Computed values

r2SCAN+rVV10 gives Li₃Hf₅Co₃Ni₂Ge₅ (space group #5) a formation enthalpy of -0.59 eV atom⁻¹.

r2SCAN predicts that Pd₁₂P₂H₅ (space group #25) has an E of 132 GPa.

r2SCAN gives Zr₄Mo₃Re₅ (space group #187) a volume per atom of 17.7 Å^3/atom.

r2SCAN gives a (102) slab of Pd₂AgHg (space group #123) a γ_surf of 1.09 J m-2.